Simulation summary

PBE+D3(BJ) predicts that Bi2Sb2S3Te3 [R3m] (+3% biaxial strain in the (001) plane) (remark: doubtful) has a hole mass (harmonic mean over directions) of 0.198 m_e.
PBEsol gives cuprite (Cu2O) (under +4.5% shear between [001] and [110]) a calculated smallest direct gap of 0.556 eV. In experiments on unstrained Cu2O (cubic, Pn-3m), the band gap is 2.17 eV (298 K).
LAK predicts that rock salt AlAs has a density of states within about 0.2 eV of the Fermi level of 0.353 states/eV per atom and a mean Fermi velocity of 7.440 10⁵ m/s.
r2SCAN predicts that hexagonal Pb3Si [P-6m2] has a density of states within about 0.2 eV of the Fermi level of 0.537 states/eV per atom.
PBEsol predicts that rhombohedral Au5Sb [R32] ((0001) plane strained biaxially by -0.8%) (remark: doubtful) has a lattice constant c of 14.18 Å and a strain normal to the (0001) plane of 1.161 %.
PBEsol gives monoclinic W2Mo5 [C2/m] (-0.5% axial strain in the [001] direction) a volume of 15.4 Å³ per atom.
PET-OMAD-S (machine-learned potential) predicts that rhombohedral Ca4Au2PbBi [R-3m] has a lowest optical phonon at the zone centre (negative if imaginary) of 31.64 cm⁻¹.
PET-OMat-S (machine-learned potential) gives simple cubic Se a longitudinal speed of sound in a polycrystal of 3.277 km/s, a transverse speed of sound in a polycrystal of 0.847 km/s and an elastic Debye temperature of 101.5 K. Experimentally, Se (amorphous) has a longitudinal speed of sound of 1.83 km/s and a transverse speed of sound of 0.96 km/s (290 K). Experimentally, Se (hexagonal, P3121) has a Debye temperature of 150 K.